HSE06 ΔSCF on r²SCAN geometries predicts that an O atom (of a hydroxyl; neighbours Ga at 1.90 Å (which has 4 O), Ga at 2.03 Å (5 O); H at 0.978 Å; 0.98 Å from the defect) at interstitial H (charge +1; as a hydroxyl; nearest metals Ga at 2.3 Å, Ga at 2.4 Å, In at 2.6 Å, Ga at 3.0 Å and Ga at 3.0 Å) in a-InGaZnO4 obtained at a quenching rate of 3 K ps⁻¹ (remark: a learned potential made the glass; without the cell's charged background, about 0.2 eV higher per unit of positive charge) has a core-level O 1s binding-energy shift (relative to its element's mean in the defect-free film) of 1.35 eV.

r²SCAN ΔSCF on r²SCAN+rVV10 geometries gives an O atom (bonded to C and Al; accepting 2 H bonds from O) of intact adsorbed AlMe2(OiPr) on hydroxylated α-cristobalite SiO2(101) (single silanols, 4.9 OH/nm²) (adsorbed at an areal density of 0.61/nm²) (remark: not checked against measurements) a core-level O 1s binding-energy shift (relative to O bonded to C and Al in gaseous AlMe2(OiPr)) of 0.06 eV, an initial-state part of the O 1s shift (relative to O bonded to C and Al in gaseous AlMe2(OiPr)) of 0.88 eV and a final-state (screening) part of the O 1s shift (relative to O bonded to C and Al in gaseous AlMe2(OiPr)) of -0.82 eV.